Computed values

## Ta2NbGe6 in No. 21
WC results
mean density of states in a window of roughly ±0.2 eV centred on EF: 0.400 states/eV per atom